Simulation summary

The H_i defect in cadmium diarsenide (CdAs2) (I4_122, no. 98) was studied in HSE06, where its (0/1+) donor level above the valence band equals 0.93 eV and its (0/1+) donor level below the conduction band equals 0.00 eV.